Calculated properties

With GGA-PBE, we obtain for ScB2AlN4 (P-42m) a reciprocal of the direction-averaged inverse hole effective mass of 1.559 m0, an isotropic shear modulus μ (Hill approximation) of 74.67 GPa, a polycrystalline Young's modulus (Hill) of 201.6 GPa, a C11 of 297.1 GPa and a C12 of 188.7 GPa. Calculations on Sn2GeSiO8 (Cmm2) (+1% biaxial strain in the (001) plane) with GGA-PBE yield a reciprocal of the direction-averaged inverse hole effective mass of 1.587 m0, an elastic strain energy of 1.677 meV/atom and an average in-plane stress (tensile positive) of 2.828 GPa. With GGA-PBEsol, we obtain for TiGeSiO6 (P2) (-2% biaxial strain in the (001) plane) (remark: doubtful) a reciprocal of the direction-averaged inverse hole effective mass of 2.821 m0. Calculations on WMoSSe3 (P3m1, trigonal) (under uniaxial strain of +3% in the [0001] direction, other dimensions fixed) with rev-vdW-DF2 yield a reciprocal of the direction-averaged inverse hole effective mass of 1.029 m0, an elastic strain energy of 2.059 meV/atom and a longitudinal stress in uniaxial tension (+) or compression (−) of 1.153 GPa.